Simulation summary

| crystal | symmetry | functional | remark | highest zone-center phonon [cm⁻¹] |
|---|---|---|---|---|
| Hf1 Pt2 | I4/mmm | PBEsol | without LO-TO splitting | 153 |